Simulation summary

r²SCAN gives hexagonal Al₃AsS₆ [No. 173] a reflectance at 58.4 nm by TDDFT of 7.1 %, a reflectance at 30.4 nm by TDDFT of 0.18 %, a depth of absorption at 58.4 nm by TDDFT of 24.4 nm and a depth of absorption at 30.4 nm by TDDFT of 198.7 nm.
RPBE against the same structure relaxed again predicts that RbBiO3 [Pm-3m] (compare: structure) has an energy in RPBE above the lower structure in its try's report of 163 meV per atom.
r2SCAN+rVV10 gives the monoclinic Mo₃Sb₂Te₃ (101̄) surface [No. 12] a surface energy of 0.3 J/m2.
r2SCAN+rVV10 predicts that La4Se3S [Pm-3m] has a net magnetic moment of 0.0 μB/atom.
rev-vdW-DF2 gives triclinic AgMoOF₅ [No. 2] a density of 4.22 g/cm³ and an energy above competing phases of -14 meV/atom.
anisotropic Eliashberg theory in r2SCAN gives cubic Sc₈O₆N [No. 225] (spin-orbit: if heavy) a superconducting temperature by anisotropic Eliashberg theory in r2SCAN, with any correction for spin-orbit coupling of 4.2 K.
r²SCAN predicts that GeO2 [P-31m] has a formation energy of -1.7 eV/atom. Measurements on GeO2 (hexagonal, P3121) find a formation enthalpy of -537.6 kJ/mol.
r²SCAN gives orthorhombic NaLiBeF₄ (sodium lithium beryllium fluoride) [No. 63] a calculated band gap of 8.3 eV.